Computed values

Within HSE06, neutral Mg on the Al site in rhombohedral AlAgAu$_4$Mg$_2$ (#166) (32-atom cell, from the pure elements) (remark: doubtful: it includes the strain energy of another functional's geometry) is found to have a ΔE$_f$ of -0.22 eV. Within rVV10, rhombohedral Sc$_2$PTe$_2$ (#166) (remark: without LO-TO splitting) is found to have a highest Γ-point phonon frequency of 293 1/cm. A sheet of HfZrVS6 (P312) (2 layers) was studied in r2SCAN+D3(BJ), where its WF equals 6.27 eV. Within PBEsol, the (001) face of monoclinic AgAs$_2$ (#14) (11.5 Å film) is found to have a surface energy σ of 0.85 J/m².